Computed values

Formula, Symmetry, Theory, Volumetric mass density [g/cm^3], E_hull (compound itself excluded from the hull) [meV per atom], Cohesion energy [eV per atom]
R-12, Fdd2, r2SCAN+rVV10, 2.14, 29, 3.57